Simulation summary

Compound  Theory  Result
gas-phase proton-transfer reaction HfF3I + HI → HfF2I2 + HF  ωB97X-D3(BJ)  distance between the Hf and F atoms of the reacting bond in the first reactant 1.89 Å; BO_Mayer(Hf–F) of the reacting bond in reactant 1 1.01; Hirshfeld stockholder charge of the first reactant's hafnium atom 0.89 e; second reactant's reacting H–I bond length 1.61 Å; second-reactant Mayer bond order for the H–I bond that undergoes reaction 0.99
homogeneous gas reaction in which HfH2F2 and BH3 swap ligands to yield HfH3F and BH2F  ωB97X-D3(BJ)  distance between the Hf and F atoms of the reacting bond in the first reactant 1.89 Å; BO_Mayer(Hf–F) of the reacting bond in reactant 1 1.01; Hirshfeld stockholder charge of the first reactant's hafnium atom 0.87 e; second reactant's reacting B–H bond length 1.20 Å; second-reactant Mayer bond order for the B–H bond that undergoes reaction 0.98; Hirshfeld (stockholder) charge of boron in the second reactant 0.18 e